Simulation summary

| Formula | Symmetry | Theory | Result |
|---|---|---|---|
| MoCoP | Pnma, No. 62 | GGA-PBEsol | ΔHf -0.73 eV atom⁻¹ |
| Mg2NiCu3 | R-3m | r²SCAN | density of states within about 0.4 eV of the Fermi energy 0.387 states/eV per atom |